Simulation summary

Task: estimate the HSE06 on r²SCAN geometries result for a Ga atom (bonded to 4 O; 3.34 Å from the defect) at interstitial H (charge -1; as a hydroxyl; nearest metals Zn at 2.4 Å, In at 2.6 Å, In at 3.0 Å, Ga at 3.2 Å and Ga at 3.2 Å) in amorphous InGaZnO4 of low density (5.24 g/cm³) (remark: such values missed their lab check; a learned potential made the glass; metals trap two of the electrons, and in HSE06 such forms are almost never as stable as charge +1; includes a lasting rearrangement of the glass; the sign means little, as η is near 1).
Answer: ⁷¹Ga quadrupole coupling constant (C_Q) 15.5 MHz